Calculated properties

## Cu2O [Pn-3m], interstitial H next to interstitial H, charge 0, C1 symmetry, local vibrational mode: the 6th highest of 6 found about its light atoms, mostly of atoms other than the defect's H and H, in a phonon gap
r2SCAN results
remark: its lab check passed, but had no case like this; the structure may be metastable in r2SCAN; the defect has a further local mode, which wasn't calculated
isotope shift of the harmonic frequency on replacing both H atoms of the defect with D: -15.0 cm^-1
ratio of harmonic wavenumbers before and after replacing both H atoms in the defect with deuterium: 1.040
change in harmonic vibrational frequency on ¹⁸O labelling of one ¹⁶O lying 0.98 Å from the H of the defect: -10.8 cm^-1

## alpha-Al2O3 [R-3c], C on Al's site next to interstitial O, charge +2, C1 symmetry, local vibrational mode: the 3rd highest of 5, shared by the defect's O and C
r2SCAN results
remark: its lab check passed, but had no case like this
Δω_harm (¹²C→¹³C at defect C): -20.9 cm^-1
Δω_harm (¹⁶O → ¹⁸O at the defect O): -8.1 cm^-1

## wurtzite gallium nitride [P63mc], N_i defect, charge +2, C1 but nearly Cs symmetry, local vibrational mode: the 2nd highest of 3, mostly of atoms other than the defect's N, in a phonon gap
r2SCAN results
remark: its lab check passed, but had no case like this
¹⁴N → ¹⁵N isotope shift of the harmonic frequency for an N atom 1.19 Å from the defect N atom: -13.1 cm^-1

## wurtzite zinc oxide [P63mc], N_i defect, charge 0, Cs symmetry, local vibrational mode: the 2nd highest of 3, an asymmetric Zn-N-Zn stretch
r2SCAN results
remark: its lab check passed, but had no case like this
Δω_harm (¹⁴N → ¹⁵N at the defect N): -20.9 cm^-1